* CoSi2 (cobalt silicide) [Fm-3m], isolated 1.23 nm thick (111) slab, conduction along [10-1] at 300 K, partitioned by atomic-sphere projection weights, slab of 12 atomic layers cleaved to leave Si 0.77 Å above the underlying Co plane on each face, ordered array of 8.2 O adatoms per nm² on the upper face: r2SCAN meta-GGA layer-resolved ballistic conductance fraction (layer 6 from the top, Si plane) 2.4 %, layer-resolved ballistic conductance fraction (layer 7 from the top, Si plane) 2.4 %, layer-resolved ballistic conductance fraction (layer 8 from the top, Co plane) 17.1 %, layer-resolved ballistic conductance fraction (layer 9 from the top, Si plane) 2.3 %, layer-resolved ballistic conductance fraction (layer 10 from the top, Si plane) 2.8 %, layer-resolved ballistic conductance fraction (layer 11 from the top, Co plane) 21.6 %
* Ir [Fm-3m], isolated [100] nanowire with a diameter of 1.23 nm, made, resolved by projection on spheres around the atoms, axial current, 300 K, 32 atoms in the 1D unit cell: r2SCAN meta-GGA relative contribution of under-coordinated atoms to the ballistic conductance 74.0 %
* Mo [Im-3m], isolated 4.01 nm thick (110) slab, decomposed using atomic-sphere projections, conduction along [1-1-1] at 300 K, film of 18 atomic planes: r2SCAN meta-GGA fraction of the ballistic conductance carried by layer 7 from the top 5.2 %, fraction of the ballistic conductance carried by layer 8 from the top 5.3 %, fraction of the ballistic conductance carried by layer 9 from the top 5.3 %
* NiAl intermetallic [Pm-3m], isolated 0.72 nm thick (100) slab, 5 atomic layers thick, Al-terminated top and bottom, top side covered with 6.1 ordered F adatoms per nm², current in the [010] direction at 300 K, site-projected within atomic spheres: r2SCAN meta-GGA fraction of the ballistic conductance carried by the adsorbed F atoms 1.0 %, layer-resolved ballistic conductance fraction (layer 1 from the top, Al plane) 4.4 %, layer-resolved ballistic conductance fraction (layer 2 from the top, Ni plane) 41.5 %, layer-resolved ballistic conductance fraction (layer 3 from the top, Al plane) 3.9 %, layer-resolved ballistic conductance fraction (layer 4 from the top, Ni plane) 42.6 %, layer-resolved ballistic conductance fraction (layer 5 from the top, Al plane) 6.5 %
* Cu [Fm-3m], isolated 1.79 nm thick (100) slab, decomposed using atomic-sphere projections, conduction along [011] at 300 K, film of 10 atomic planes: r2SCAN meta-GGA fraction of the ballistic conductance carried by layer 1 from the top 9.3 %, fraction of the ballistic conductance carried by layer 2 from the top 9.9 %, fraction of the ballistic conductance carried by layer 3 from the top 10.2 %, fraction of the ballistic conductance carried by layer 4 from the top 10.4 %, fraction of the ballistic conductance carried by layer 5 from the top 10.2 %
* RuAl intermetallic [Pm-3m], isolated 2.95 nm thick (110) slab, 14 layers of atoms, upper face decorated with ordered nitrogen adatoms (7.9 nm⁻²), J ∥ [001], T = 300 K, decomposed by projected weight in spheres around the atoms: r2SCAN meta-GGA (remark: magnetic here, unlike the bulk, perhaps spuriously; functionals differ widely on its moments) fraction of the ballistic conductance carried by the adsorbed N atoms 2.2 %, ballistic conductance projected onto layer 1 from the top (Al + Ru), normalized to the total 5.9 %, ballistic conductance projected onto layer 2 from the top (Al + Ru), normalized to the total 4.3 %, ballistic conductance projected onto layer 3 from the top (Al + Ru), normalized to the total 5.6 %, ballistic conductance projected onto layer 4 from the top (Al + Ru), normalized to the total 7.9 %, ballistic conductance projected onto layer 5 from the top (Al + Ru), normalized to the total 7.8 %